First-principles data

Q: What does DFT (r2SCAN) give for a V_{Sn}⁰ center (10-fold site) in rhombohedral Ni2 Pd1 Sn4 (space group R-3m, rhombohedral) (relative to the pure elements, supercell of 28 atoms)?
A: The defect formation energy is 1.41 eV.

Task: estimate the SevenNet-l3i5 (machine-learned potential) result for a neutral H vacancy in Li4HF3 (space group Pm-3m) (32-atom cell, from the pure elements).
Answer: defect formation energy 0.57 eV

Q: What does PET-OMAD-S (machine-learned potential) give for a neutral La vacancy in La2Pd4InSi3 (space group P-4m2) (30-atom cell, from the pure elements)?
A: The defect formation energy is 4.01 eV.

Task: estimate the r²SCAN+D3(BJ) result for a V_{O}⁰ center (next to 2 Ti) in orthorhombic Mg2 O7 Sr1 Ti2 (space group Imm2, orthorhombic) (relative to the pure elements, supercell of 24 atoms).
Answer: defect formation energy 6.49 eV

Task: estimate the DFT (r2SCAN) result for a Pd_{Cu}⁰ center (site 2 of 2) in tetragonal Cu4 Pd1 Y5 (space group P4/mmm, tetragonal) (relative to the pure elements, supercell of 40 atoms).
Answer: defect formation energy -1.34 eV

Q: What does MACE-MPA-0 (machine-learned potential) give for an Y_{Sc}⁰ center (site 2 of 2) in monoclinic In1 N7 Sc4 Y2 (space group C2/m, monoclinic) (relative to the pure elements, supercell of 42 atoms)?
A: The defect formation energy is 0.53 eV.

Q: What does PET-OMat-S (machine-learned potential) give for an Au_{Sc}⁰ center in tetragonal Au2 Rh1 Sc1 (space group P4/mmm, tetragonal) (relative to the pure elements, supercell of 32 atoms)?
A: The defect formation energy is 2.91 eV.

Q: What does DFT (PBEsol) give for a Fe_{Ni}⁰ center (14-fold site) in monoclinic Fe4 Ni8 Y1 (space group C2/m, monoclinic) (relative to the pure elements, supercell of 26 atoms) (remark: doubtful: it relaxed to a cell whose proportions differ from the given one's by over 8%)?
A: The defect formation energy is 0.00 eV.

Q: What does GAM give for a neutral Ge interstitial in La2Ni3GaGe4 (space group P-4m2) (30-atom cell, from the pure elements) (remark: doubtful: it includes the strain energy of another functional's geometry)?
A: The defect formation energy is 3.29 eV.

Q: What does DFT (PBEsol) give for a neutral F vacancy in LuF3 (space group Pm-3m) (32-atom cell, Lu-rich)?
A: The defect formation energy is 1.31 eV.

Q: What does DFT (r2SCAN) give for a neutral Cu vacancy in Ta2CuAl5 (space group P4/mmm) (32-atom cell, from the pure elements)?
A: The defect formation energy is 1.62 eV.

Task: estimate the optPBE-vdW result for a Sn_{In}⁰ center (site 1 of 2) in monoclinic In2 Se4 Sn1 Y1 (space group P2/m, monoclinic) (relative to the pure elements, supercell of 32 atoms) (remark: doubtful: it includes the strain energy of another functional's geometry).
Answer: defect formation energy -0.15 eV

Task: estimate the GAM result for a neutral O vacancy (site 2 of 3) in a sheet of CuGeO3 (30-atom cell, from the pure elements) (remark: not the ground state; doubtful: it includes the strain energy of another functional's geometry).
Answer: defect formation energy 2.59 eV

Q: What does DFT (r2SCAN) give for a Ni_{Ge}⁰ center in tetragonal Fe1 Ge1 Ni6 (space group P4/mmm, tetragonal) (relative to the pure elements, supercell of 32 atoms)?
A: The defect formation energy is 1.05 eV.

Task: estimate the r²SCAN+rVV10 result for a V_{Hf}⁰ center in L21 HfCo2Al (relative to the pure elements, supercell of 32 atoms).
Answer: defect formation energy 5.41 eV

Task: estimate the DFT (r2SCAN) result for an O_{i}⁰ center in trigonal Ag2 Al4 Cu1 Ir1 (space group P3m1, trigonal) (relative to the pure elements, supercell of 32 atoms).
Answer: defect formation energy -2.25 eV

Q: What does DFT (PBEsol) give for a Tl_{i}⁰ center in tetragonal F2 Hg1 Tl2 (space group I4/mmm, tetragonal) (relative to the pure elements, supercell of 25 atoms)?
A: The defect formation energy is 1.05 eV.

Q: What does r²SCAN+D3(BJ) give for a neutral Se vacancy (site 3 of 4) in TaW3Se8 (space group Pmm2) (24-atom cell, from the pure elements)?
A: The defect formation energy is 2.97 eV.

Task: estimate the r²SCAN+SOC result for a Ca_{Pd}⁰ center (site 2 of 3) in tetragonal As3 Ca2 Cu1 Pd4 (space group P-4m2, tetragonal) (relative to the pure elements, supercell of 30 atoms) (remark: doubtful: it includes the strain energy of another functional's geometry).
Answer: defect formation energy -0.65 eV

Task: estimate the DFT (PBEsol) result for a He_{i}⁰ center in monoclinic Ag1 O4 Ru1 (space group C2/c, monoclinic) (relative to the pure elements, supercell of 24 atoms).
Answer: defect formation energy 0.89 eV

Task: estimate the MS1 result for a V_{Pb}⁰ center (next to 2 S, 1 Se and 3 Te) in monoclinic Pb4 S1 Se1 Te2 (space group P2/m, monoclinic) (relative to the pure elements, supercell of 32 atoms) (remark: doubtful: it includes the strain energy of another functional's geometry).
Answer: defect formation energy 2.06 eV

Task: estimate the MACE-MPA-0 (machine-learned potential) result for a Se_{Ge}⁰ center in orthorhombic Cu2 Ge1 Hg1 Se2 Te2 (space group Fmm2, orthorhombic) (relative to the pure elements, supercell of 32 atoms).
Answer: defect formation energy 1.15 eV

Task: estimate the DFT (r2SCAN) result for an In_{Na}⁰ center in monoclinic I4 In2 K1 Na1 (space group P2/m, monoclinic) (relative to the pure elements, supercell of 32 atoms).
Answer: defect formation energy 1.84 eV

Q: What does hybrid DFT (HSE06) give for a V_{N}⁰ center in famatinite-type InGa3N4 (relative to the pure elements, supercell of 32 atoms) (remark: doubtful: it includes the strain energy of another functional's geometry)?
A: The defect formation energy is 3.17 eV.